First-principles data

Within rVV10, Ga3InTe3Se (#156) (+1.5% biaxial strain in the (0001) plane) is found to have a strain energy per atom of 2.889 meV per atom and a mean in-plane stress σ_∥ (positive = tensile) of 0.998 GPa.

Within HSE, GeTe2 (#60) (+2.25% shear strain between [100] and [001]) is found to have a strain energy per atom of 1.165 meV per atom and a shear stress σ_s of 0.545 GPa.